1. SnZnO3 (space group R32), biaxially strained by -1.2% in the (0001) plane: DFT (LDA) directionally averaged hole effective mass (harmonic mean) 1.644 mₑ